Q: What does HSE06 give for Hf₃Mg₃Zr(0001) surface (#176) (film 12.3 angstroms in thickness)?
A: The work function φ is 4.06 eV.